First-principles data

## AlIn2As2Sb (space group P3m1)
DFT (PBE) results
average volume per atom: 29.8 Å³/atom

## Al2In3N2Sb3 (space group Imm2)
PET-OMAD-S (machine-learned potential) results
min. optical phonon freq. at Γ (imag. as negative): 20.31 1/cm

## Mn2AsP2 (space group P63/mmc), under biaxial strain of +0.75% in the (11-20) plane
rev-vdW-DF2 results
N(E) within ~0.2 eV of EF: 0.736 states/eV per atom
ΔE vs. the undeformed cell: 1.113 meV atom⁻¹
mean biaxial stress (tension positive): 1.847 GPa

## Sn5Ge6Si3 (space group R3m)
GFN1-xTB (tight binding) results
min. optical phonon freq. at Γ (imag. as negative): 20.06 1/cm

## ZrNbTi2Si4 (space group Pmmm), at 2.5 GPa
PET-OMat-S (machine-learned potential) results
average volume per atom: 15.7 Å³/atom

## Mn2BiSbO6 (space group R3)
MACE-MPA-0 (machine-learned potential) results
average volume per atom: 12.9 Å³/atom

## MoWTe4 (space group Pmma), ε_[001] = -0.5%, uniaxial
PBE0@PBE results
calculated minimum vertical band gap: 1.926 eV

## zinc-blende indium monophosphide (space group F-43m)
PBEsol+D3(BJ) results
calculated bandgap energy: 0.71 eV
experiment: band gap = 1.35 eV (sphalerite, at Γ)